Simulation summary

Within BSE on r2SCAN, Hf2ZrN4 in Cmcm is found to have a N K-edge XLD of 0.73 Mb and a Bethe-Salpeter exciton binding energy E<sub>b</sub> of the first N 1s absorption peak of -3.7 eV.